Calculated properties

PBEsol predicts that a sheet of CdSc2Se4 has a conduction band minimum below the vacuum level of 4.18 eV.
HSE06@PBE predicts that an isolated sheet of ZrS2 (-1.5% biaxial strain in its plane) has a conduction band minimum below the vacuum level of 5.48 eV.
r2SCAN predicts that an isolated sheet of W2Se3S (remark: doubtful) has a conduction band minimum below the vacuum level of 3.61 eV.
SCAN predicts that a sheet of Sn4S5Se3 (remark: doubtful) has a conduction band minimum below the vacuum level of 5.04 eV.